Relaxed structures from a DFT study of the gas-phase protolysis Pt(MeCp)(CH3)3 + PH3 → Pt(CH3)3(PH2) + MeCpH; MeCpH: 1-methylcyclopentadiene

They can include metastable forms and fragments. Learned potentials proposed many of the starting structures.

A free molecule (3 C, 11 H, 1 P and 1 Pt atoms, singlet), relaxed in ωB97X-D3(BJ):
16
pbc="F F F"
Pt 0.481 -0.134 -0.492
C -0.721 0.661 -2.024
H -0.654 0.063 -2.952
H -0.369 1.682 -2.273
H -1.792 0.749 -1.773
C 1.872 -0.841 0.919
H 2.424 -1.725 0.546
H 1.439 -1.119 1.895
H 2.624 -0.053 1.119
C -0.239 1.191 0.819
H 0.419 2.068 0.688
H -0.155 0.812 1.845
H -1.275 1.46 0.575
P -0.935 -1.785 -0.088
H -2.202 -1.145 -0.131
H -0.918 -1.885 1.328

The products' complex (9 C, 19 H, 1 P and 1 Pt atoms, singlet), relaxed in ωB97X-D3(BJ):
30
pbc="F F F"
Pt 0.561 0.051 -0.648
C 0.95 -1.178 -2.203
H 0.817 -2.204 -1.832
H 0.247 -0.965 -3.016
H 1.984 -1.039 -2.542
C 2.451 -0.575 0.107
H 2.569 -1.67 0.127
H 2.597 -0.201 1.135
H 3.262 -0.165 -0.513
C 1.683 1.551 -1.507
H 2.434 1.147 -2.202
H 2.217 2.053 -0.683
H 1.081 2.3 -2.041
C -1.833 1.366 2.835
H -2.794 1.112 3.311
H -2.006 2.265 2.219
H -1.106 1.616 3.621
C -1.35 0.241 1.977
C -0.166 -0.413 2.045
H 0.628 -0.229 2.772
C -0.078 -1.403 0.945
H 0.617 -2.24 0.922
C -1.212 -1.257 0.151
H -1.521 -1.966 -0.618
C -2.187 -0.347 0.867
H -2.992 -0.966 1.308
P -1.276 1.167 -1.686
H -0.754 1.406 -2.981
H -2.682 0.415 0.244
H -2.142 0.126 -2.115
